PBEsol+DMFT run on (001)-oriented ZrTiAg surface [P4/nmm], 9.3 Å film finished: max. long-lived d moment (PM state) = 0.205 μ_B, instantaneous d-shell moment (maximum over sites) = 1.661 μ_B, quasiparticle mass renormalisation = 1.104
DFT-PBEsol run on MoMnAs [F-43m] finished: longitudinal wave velocity of the polycrystalline aggregate = 6.317 km/s, transverse wave speed cT in a polycrystalline solid = 3.249 km/s, elastic-constant Debye temperature TD = 444.4 K
DFT-PBEsol run on (001)-oriented B1 ScAs surface, 13.5 Å film finished: DOS near EF (about ±0.2 eV) = 0.136 states/eV per atom
DFT-PBEsol run on NbMoNi14 [P4/mmm], Zn replacing Ni (site 2 of 5), 1 in 28 finished: DOS near EF (about ±0.4 eV) = 1.243 states/eV per atom, spin polarization ratio near the Fermi energy = -13.55 %, M_tot per cell = 2.554 μ_B, maximum local spin moment = 0.488 μ_B
AM05 run on In2Ga2BAs5 [I-4m2], P replacing As (next to 4 Ga), 1 in 25 finished: calculated HOMO-LUMO energy gap ΔEHL = 0.000 eV
TM run on RbMgSb [P4/nmm], (100) surface, 21.8 Å film (remark: doubtful: it includes the strain energy of another functional's geometry) finished: E_surf = 0.5 J m-2
DFT (r2SCAN) run on Sc2CF2 MXene finished: elastic constant C44 = 57.00 GPa, νH = 0.184, longitudinal wave velocity of the polycrystalline aggregate = 6.246 km/s, transverse wave speed cT in a polycrystalline solid = 3.887 km/s, elastic-constant Debye temperature TD = 548.7 K
DFT (r2SCAN) run on Mg3Pd2AuGa3 [P-62m], neutral Mg-on-Pd antisite, 27-atom cell (remark: doubtful) finished: DOS near EF (about ±0.4 eV) = 0.280 states/eV per atom
DFT (r2SCAN) run on AgCu8In3 [P3m1], Ge replacing In (next to 3 Ag, 12 Cu and 1 In), 1 in 9 finished: a-axis length = 4.998 Å, unit-cell edge length c = 7.897 Å, mean dopant–neighbour distance over the 16 closest atoms = 2.920 Å, ΔV/V (per-atom volumes) = -0.471 %
DFT-PBEsol run on Sr2PtAuAl12 [I4/mmm] finished: E_form = -0.4 eV per atom
DFT (r2SCAN) run on (010)-oriented VNbO4 surface [Pbcn], 17.2 Å film (remark: doubtful: the cells may differ in a second way, such as a distortion that only some of them made, so their differences needn't come from the stated change) finished: calculated VBM–CBM gap = 0.0 eV
PET-OMat-S (machine-learned potential) run on Co4Ni3Pd [P-6m2] finished: elastic constant C44 = 67.94 GPa, highest Gamma-point phonon wavenumber of the calculated cell = 294.7 1/cm, ΔE_mix vs. P-6m2 CoNi and P-6m2 CoPd = 12.14 meV per atom, νH = 0.305, longitudinal wave velocity of the polycrystalline aggregate = 5.580 km/s, transverse wave speed cT in a polycrystalline solid = 2.956 km/s